First-principles data

cubic Cr4Ru8Be3Sn (No. 221) by HSE06 -> calculated VBM–CBM gap 0.0 eV
tetragonal FePt2 (No. 141) by HISS -> calculated VBM–CBM gap 0.0 eV